Simulation summary

DFT (PBEsol) gives lead on the gallium site (Pb_{Ga}) in GaIrSrO6 (P312) (1 in every 6 substituted) a density of states N(E) averaged over approximately EF ± 0.4 eV of 0.638 states/eV per atom.

DFT-LDA gives Sn4S3SeTe4 (Cm) a density of states N(E) averaged over approximately EF ± 0.4 eV of 0.414 states/eV per atom.